Computed values

Formula, Symmetry, System, Theory, Remark, Formation energy E_f [eV]
In4P3Sb, P1, "neutral In vacancy (VIn) (site 1 of 4), 32-atom supercell, elemental reference states", PBEsol, -, 1.99
Nb2Rh9Zn, P4/mmm, "neutral Rh vacancy (VRh) (site 1 of 4), 48-atom supercell, elemental reference states", r2SCAN, -, 2.09
LaZnGa3, P-1, "neutral Ga vacancy (VGa) (5-fold site), 30-atom supercell, elemental reference states", HSE06, doubtful: it includes the strain energy of another functional's geometry, 0.98
Sc2BiO, P4/nmm, "neutral Sc vacancy (VSc) (10-fold site), 32-atom supercell, elemental reference states", r2SCAN, -, 1.11
LaHg2Tl, Fm-3m, "neutral Tl-on-La antisite defect (TlLa), 32-atom supercell, elemental reference states", r2SCAN, -, 1.82
GaAl5PAs5, R3, "neutral Al vacancy (VAl) (site 3 of 3), 24-atom supercell, elemental reference states", BLYP, doubtful: it includes the strain energy of another functional's geometry, 3.92
Ni12P5, P-1, "neutral Ni vacancy (12-fold site), 34-atom cell, P-rich", SevenNet-0 (machine-learned potential), -, -0.08
SrMg2ScAu4, R-3m, "neutral Au-on-Mg antisite defect (AuMg), 32-atom supercell, elemental reference states", r2SCAN, -, 0.28
KRuO3, R-3, "neutral Ru vacancy (VRu), 70-atom supercell, elemental reference states", r²SCAN+SOC, doubtful: it includes the strain energy of another functional's geometry, 4.30
Al3NP2, P3m1, "neutral P vacancy (VP) (site 1 of 4), 48-atom supercell, elemental reference states", PBEsol, -, 2.52
CsAlTe3, P21/c, "neutral Te interstitial, 40-atom cell, from the pure elements", r2SCAN, doubtful: it includes the strain energy of another functional's geometry, 1.15
Ga4N3P, I-42m, "neutral N vacancy (VN) (site 2 of 2), 32-atom supercell, elemental reference states", r2SCAN, -, 2.46
Al5N4As, Cm, "neutral N vacancy (VN) (site 1 of 2), 30-atom supercell, elemental reference states", r²SCAN+SOC, doubtful: it includes the strain energy of another functional's geometry, 4.53
RuCoGaSi, F-43m, "neutral Ga-on-Co antisite defect (GaCo), 32-atom supercell, elemental reference states", BLYP, doubtful: it includes the strain energy of another functional's geometry, 3.92
MgSc2Zn, P4/mmm, "neutral Zn-on-Sc antisite, 32-atom cell, from the pure elements", r²SCAN+D3(BJ), -, 0.63
manganese disulfide (MnS2), -, "neutral Mn vacancy (VMn) in a sheet, Mn-rich case, periodic cell with 36 atoms", mBEEF, doubtful: it includes the strain energy of another functional's geometry, 5.78
ScTiIrCo, F-43m, "neutral Ir vacancy (VIr), 32-atom supercell, elemental reference states", GAM, doubtful: it includes the strain energy of another functional's geometry, 2.75
MgIrRhAl, F-43m, "neutral Mg vacancy (VMg), 32-atom supercell, elemental reference states", PBEsol, doubtful, 3.02
Ti3NbPt12, P4/mmm, "neutral He interstitial, 32-atom cell, from the pure elements", TM, doubtful: it includes the strain energy of another functional's geometry, 4.04
NiSiP2, P-4m2, "neutral Ni vacancy (VNi), 32-atom supercell, elemental reference states", LDA, doubtful: it includes the strain energy of another functional's geometry, 2.13
In4GaAl3N8, Cm, "neutral N vacancy (VN) (site 6 of 8), 32-atom supercell, elemental reference states", r2SCAN, -, 1.98
wurtzstannite Cu2MnGeS4, -, "neutral Ge vacancy (VGe), 32-atom supercell, elemental reference states", r²SCAN+rVV10, -, 3.00
Tl2MnSiSe4, I-42m, "neutral Si vacancy (VSi), 32-atom supercell, elemental reference states", r²SCAN+rVV10, not the ground state; doubtful: it includes the strain energy of another functional's geometry, 4.22
Na5H4F, R-3m, "neutral Na vacancy (site 3 of 3), 30-atom cell, from the pure elements", r²SCAN+D4, -, 3.53
SnGeSi2O8, P2, "neutral Si vacancy (site 2 of 2), 24-atom cell, from the pure elements", r2SCAN, -, 14.13
K2Sb2SeTe3, P1, "neutral Te-on-Se antisite defect (TeSe), 32-atom supercell, elemental reference states", MACE-MPA-0 (machine-learned potential), -, 0.36
BaFeNiP2, C2, "neutral Fe vacancy (VFe), 30-atom supercell, elemental reference states", HSE06, doubtful: it includes the strain energy of another functional's geometry, 1.34
ScHf2Mn9, C2/m, "neutral interstitial O atom (O_i), 36-atom supercell, elemental reference states", r2SCAN, doubtful: the cell may not be fully relaxed, -2.72
CaTi2IrO8, Cmmm, "neutral O vacancy (VO) (next to 2 Ti), 24-atom supercell, elemental reference states", HSE06, doubtful: it includes the strain energy of another functional's geometry, -0.04
dihafnium nitride (Hf2N), Pnnm, "neutral interstitial N (N_i), N-rich case, periodic cell with 24 atoms", PBEsol, -, -3.24
Sr2PdPt3Sb4, P-4m2, "neutral Sb-on-Sr antisite defect (SbSr), 30-atom supercell, elemental reference states", r²SCAN+SOC, doubtful: it includes the strain energy of another functional's geometry, 3.07
Pt2Ni12Si7, P-6, "neutral Pt vacancy (VPt) (site 2 of 2), 42-atom supercell, elemental reference states", r²SCAN+rVV10+SOC, doubtful: it includes the strain energy of another functional's geometry, 1.20